Computed values

amorphous HfO2 with 6.7 OH per nm², reaction C6H4N3* + H2O → benzotriazole + OH* at a full inhibitor layer of benzotriazole (bound by benzotriazole + OH* → C6H4N3* + H2O; 4.2 per nm²), 1.19 nm² cell, gas at 10 Pa / transition-state theory on optB88-vdW//r2SCAN+rVV10 (remark: r2SCAN+rVV10 missed its lab check on layers' densities and losses; one patch of a glass that a learned potential made) / activation energy for reaction out of the adsorbed state from the Arrhenius equation at 250 °C: 0.17 eV / log10 of the surface reaction rate constant relative to the adsorbed state, k in s⁻¹, T = 250 °C: 10.7 / log kb (base 10, backward reaction, s⁻¹) at 250 °C: 13.0 / Arrhenius activation energy for product desorption into the gas phase at 250 °C: 1.05 eV / log10 of the first-order rate constant for desorption of the gaseous product in s⁻¹ at 250 °C: 8.6 / log10 of the fraction of impinging molecules that react at 250 °C: -1.7
Ru(0001) (clean surface), reaction Ru(acac)3 → C15H20O6Ru* + H* (by C-H scission; Ru(acac)3 = tris(acetylacetonato)ruthenium), in-plane cell area 1.57 nm² / RPBE//r2SCAN+rVV10 (remark: r2SCAN+rVV10 missed its lab check on barriers; crowded by its periodic images; the adsorbed molecule has a nearly broken bond) / ETS − EIS, with the adsorbed state as initial state (IS): 0.77 eV
bare TiN(100) slab, Mo(CO)6 adsorbed on a full inhibitor layer of butylphosphonic acid (bound by BuPO3H2 → PC4H10O3* + ½ H2; 5.6 per nm²), less one molecule per cell,, in-plane cell area 1.78 nm² / transition-state theory on r2SCAN+rVV10 (remark: not checked against measurements; its electronic state is in doubt; with estimated vibrations) / Arrhenius activation energy of molecular desorption at 250 °C: 0.47 eV / log10 of the prefactor of molecular desorption in s⁻¹ at 250 °C: 16.4 / 150 °C rate constant for desorption as the intact molecule, as log10(k/s⁻¹): 10.8 / 250 °C rate constant for desorption as the intact molecule, as log10(k/s⁻¹): 11.9 / 350 °C rate constant for desorption as the intact molecule, as log10(k/s⁻¹): 12.6
amorphous SiO2 with 4.1 F per nm², tetrakis(ethylmethylamido)hafnium adsorbed, 1.45 nm² cell, gas at 10 Pa / transition-state theory on ωB97M-V//r2SCAN+rVV10 (remark: not checked against measurements; one patch of a glass that a learned potential made; the slab has a lower form) / log10 of the fractional coverage of physisorbed or chemisorbed intact molecules in equilibrium with the gas at 250 °C, not counting reactions: -5.7
bare W(110), reaction [C6H5N]H* + SiH(NMe2)3 → [C6H5N]SiH(NMe2)2* + HNMe2 (SiH(NMe2)3 = tris(dimethylamino)silane) at a full inhibitor layer of aniline (bound by aniline → C6H6N* + ½ H2; 2.7 per nm²), 1.48 nm² cell / r2SCAN+rVV10 (remark: not checked against measurements) / ΔE‡ relative to the separated reactants: 1.17 eV / ETS − EIS, with the adsorbed state as initial state (IS): 2.01 eV / reaction energy before product desorption, relative to the separated reactants: -0.20 eV / energy of the separated products relative to the separated reactants: 0.11 eV
Cu(111) (clean surface), reaction Hf(NMe2)4 → Hf(NMe2)3* + NMe2* (Hf(NMe2)4 = tetrakis(dimethylamido)hafnium) at a full inhibitor layer of butyltrihydroxysilane (bound by Si(nBu)(OH)3 → SiC4H11O3* + ½ H2; 5.4 per nm²), less one molecule per cell,, 10 Pa gas pressure, 1.48 nm² cell / transition-state theory on optB88-vdW//r2SCAN+rVV10 (remark: not checked against measurements; a surface atom is drawn up, over an unknown barrier; from a constrained structure, not a true saddle; the final products' energy is unknown; the inhibitors move aside, over an unknown barrier; the reference layer relaxed to a lower form; with estimated vibrations) / common logarithm of the net per-site reaction rate in s⁻¹ at 150 °C, competition from other reactions ignored: -40.4 / common logarithm of the net per-site reaction rate in s⁻¹ at 250 °C, competition from other reactions ignored: -33.7 / common logarithm of the net per-site reaction rate in s⁻¹ at 350 °C, competition from other reactions ignored: -29.2